DFT results

* MnAu5Zn2 (No. 55), neutral gold vacancy (V_{Au}) (site 1 of 3), 32 atoms/cell: optPBE-vdW D(E) averaged from about 0.4 eV below to about 0.4 eV above E_F 0.410 states/eV per atom, spin polarization around the Fermi energy -22.26 %, total spin moment per cell 15.74 μ_B, max. atomic spin moment m_s 3.833 μ_B
* LaY5As3P3 (Cm): hybrid DFT (HSE06) D(E) averaged from about 0.4 eV below to about 0.4 eV above E_F 0.061 states/eV per atom
* theta-TaN, niobium-on-tantalum substitution (Nb_{Ta}), x_Nb = 5.56%: vdW-DF D(E) averaged from about 0.4 eV below to about 0.4 eV above E_F 0.056 states/eV per atom
* TiCr2 (No. 227), manganese-on-titanium substitution (Mn_{Ti}), 1-in-8 replacement: LAK D(E) averaged from about 0.4 eV below to about 0.4 eV above E_F 0.665 states/eV per atom, spin polarization around the Fermi energy 20.31 %, total spin moment per cell 2.556 μ_B, max. atomic spin moment m_s 3.476 μ_B